Calculated properties

crystal	symmetry	case	functional	remark	result
clean NiAl(110)	-	O atom (bonded to C) of intact adsorbed CO, θ = 1.08 nm⁻²	r2SCAN on r2SCAN+rVV10 geometries	-	Bader charge of O (ground state) -1.14 e; Bader charge of O (with the core hole, counting its charge) -0.73 e; adsorbate's gain of Bader electrons with the core hole (which overstates the charge transfer) 0.97
silanol-terminated SiO2 (α-cristobalite, (101) face) with 4.9 single ≡Si–OH sites per nm²	-	surface O atom (bonded to H and Si, and to Mo of the adsorbate; donating an H bond to O; 0.3 Å below the adsorbate-free surface's top heavy atom) beside intact adsorbed MoOCl4, θ = 0.61 nm⁻²	r2SCAN on r2SCAN+rVV10 geometries	-	Bader charge of O (ground state) -1.50 e; Bader charge of O (with the core hole, counting its charge) -1.07 e
Ir(111) surface with a 1/4 ML (2×2) oxygen overlayer in fcc hollow sites	-	O atom (bonded to Ru) of intact adsorbed RuO4, θ = 0.98 nm⁻²	r2SCAN on r2SCAN+rVV10 geometries	a bond of the surface opens	Bader charge of O (ground state) -0.58 e; Bader charge of O (with the core hole, counting its charge) -0.49 e; adsorbate's gain of Bader electrons with the core hole (which overstates the charge transfer) 0.95
InGaZnO4	P2/m	Re on Ga's site, Ga and Zn ordered in rows, charge +4	r2SCAN	-	Bader charge of O (mean over 3 atoms 1.8 Å from the defect's centre, the lower in value of 2 sorts there) -1.01 e; Bader charge of O (one atom 1.8 Å from the defect's centre, the higher in value of 2 sorts there) -0.96 e; Bader charge of O (one atom 2.1 Å from the defect's centre) -1.24 e; Bader charge of Ga (one atom 3.3 Å from the defect's centre) 1.90 e; Bader charge of Zn (mean over 2 atoms 3.4 Å from the defect's centre) 1.32 e; Bader charge of Ga (mean over 2 atoms 3.5 Å from the defect's centre) 1.92 e
monoclinic HfZrO4	Pc, no. 7	H interstitial defect next to a F dopant on an O site, polar orthorhombic phase, Hf and Zr in alternate (001) planes, charge 0, on the O site with 2 Zr at 2.04 to 2.16 Å and 1 Hf at 2.13 Å, atom: O with 2 Zr at 2.14 to 2.15 Å and 2 Hf at 2.16 to 2.27 Å, 4.3 Å from the defect	r2SCAN	-	Bader charge of O (ground state) -1.34 e; change in the Bader charge of O (from the perfect crystal) 0.00 e
bixbyite In2O3	Ia-3	interstitial O next to interstitial O, charge -2, atom: O with 4 In at 2.13 to 2.16 Å and 6 O at 2.55 to 2.64 Å, part of the defect	r2SCAN	-	Bader charge of O (ground state) -1.27 e; change in the Bader charge of O (from the perfect crystal) 0.02 e
pristine (0001) facet of α-phase Al2O3	-	O atom (in C3H5O2; bonded to C, and to Al of the surface) of reacted EtCOOH (split into C3H5O2 (on Al) and H (on O)), θ = 0.73 nm⁻²	r2SCAN on r2SCAN+rVV10 geometries	other products may be lower	Bader charge of O (ground state) -1.37 e; Bader charge of O (with the core hole, counting its charge) -0.77 e; adsorbate's gain of Bader electrons with the core hole (which overstates the charge transfer) 0.11
hydroxylated wurtzite ZnO(0001) surface with 5.6 OH per nm² in bridge sites	-	surface O atom (bonded to H and 2 Zn; accepting an H bond from O; 0.1 Å above the adsorbate-free surface's top heavy atom) beside reacted EtOH (split into C2H5O (on Zn) and H (on O)), θ = 0.92 nm⁻²	r2SCAN on r2SCAN+rVV10 geometries	the slab has an unscreened polarization field; other products may be lower	Bader charge of O (ground state) -1.28 e; Bader charge of O (with the core hole, counting its charge) -0.82 e
hydroxylated monoclinic HfO2(-111), with 2.3 terminal OH and 2.3 bridging OH per nm²	-	surface O atom (bonded to H and Hf, and to Ru of the adsorbate; accepting an H bond from O; 0.1 Å above the adsorbate-free surface's top heavy atom) beside the adsorbed product of the step Ru(chd)(CO)3 → Ru(chd)(CO)2* + CO (chd = 1,3-cyclohexadiene), coverage 0.76 per nm²	r2SCAN on r2SCAN+rVV10 geometries	the product may have lower forms	Bader charge of O (ground state) -1.26 e; Bader charge of O (with the core hole, counting its charge) -0.85 e
A-type La2O3	-	C dopant on an O site, charge -2, on the O site with 6 La at 2.73 Å, atom: O with 4 La at 2.33 to 2.39 Å, 3.2 Å from the defect	r2SCAN	-	Bader charge of O (ground state) -1.36 e; change in the Bader charge of O (from the perfect crystal) 0.00 e
β-Ga2O3	C2/m, no. 12	N dopant on an O site next to a C dopant on an O site, net charge +1, at the O lattice position having 3 Ga atoms 1.84 to 1.94 Å away	r2SCAN	-	Bader charge of O (mean over 2 atoms 3.2 Å from the defect's centre) -1.29 e; Bader charge of Ga (mean over 2 atoms 3.5 Å from the defect's centre) 1.95 e; Bader charge of O (one atom 3.6 Å from the defect's centre) -1.30 e; Bader charge of O (one atom 3.7 Å from the defect's centre) -1.30 e; Bader charge of O (mean over 2 atoms 4.3 Å from the defect's centre) -1.29 e; Bader charge of O (mean over 2 atoms 5.3 Å from the defect's centre) -1.31 e
orthorhombic-phase Hf0.5Zr0.5O2 layer contacted on both sides by W(001), with oxygen added at 6.0 atoms nm⁻²	-	O atom (bonded to 1 W at 1.92 Å and 2 Zr at 2.09 Å; 1.7 Å into the orthorhombic Hf0.5Zr0.5O2 from the electrode's outer plane that the polarization points towards) in a stack	r2SCAN	one small model of the interface; the stack has a lower, rebuilt form	Bader charge of O (ground state) -1.25 e; gain of electrons on the atom with a core hole (in the bands within about 1 eV of the Fermi level) -0.02
adsorbate-free W (110) facet	-	O atom (in C5O5W; bonded to C, and to 2 W of the surface) of reacted W(CO)6 (split into C5O5W (on W) and CO (on W)), θ = 0.88 nm⁻²	r2SCAN on r2SCAN+rVV10 geometries	other products may be lower	Bader charge of O (ground state) -1.13 e; Bader charge of O (with the core hole, counting its charge) -0.75 e; adsorbate's gain of Bader electrons with the core hole (which overstates the charge transfer) 0.80
Mo(110) with half a monolayer of O adsorbed at three-fold hollows in a (2×1) pattern	-	O atom (in C5MoO5; bonded to C, and to Mo of the surface; O-C 1.18 Å, O-surface Mo 2.46 Å) of reacted Mo(CO)6 (split into C5MoO5 (on Mo and O) and CO (on Mo)), θ = 0.89 nm⁻²	r2SCAN on r2SCAN+rVV10 geometries	other products may be lower	Bader charge of O (ground state) -1.16 e; Bader charge of O (with the core hole, counting its charge) -0.76 e; adsorbate's gain of Bader electrons with the core hole (which overstates the charge transfer) 0.83
Ru/a-Al2O3/Ru junction with (0001)-oriented electrodes	-	O atom (bonded to 3 Al at 1.76 to 1.89 Å; 3.7 Å into the amorphous Al2O3 from the electrode's outer plane) in a stack	r2SCAN	one small model of the interface; the stack has a lower, rebuilt form	Bader charge of O (ground state) -1.74 e; gain of electrons on the atom with a core hole (in the bands within about 1 eV of the Fermi level) 0.00
added oxygen atom in amorphous Ti42Si8N50	-	one simulation box, in the deepest energy well, surrounded by Ti at 1.97, 2.01, 2.14 and 2.20 Å	r2SCAN	a learned potential made the glass	Bader charge of O -1.29 e; rough partial volume of O 0.4 Å³; largest displacement of a host atom (one of Ti) 0.26 Å